| crystal | space group | functional | magnetization M [μB per atom] |
|---|---|---|---|
| CrPd₃Au₂ | Cmmm, no. 65 | r2SCAN | 0.00 |
| TiVMoCo | F-43m | r2SCAN | 0.00 |
| Cu2Co3MnO8 | P4332 | r2SCAN+U | 0.14 |
| FeGeOS | Pca21 | r2SCAN | 0.00 |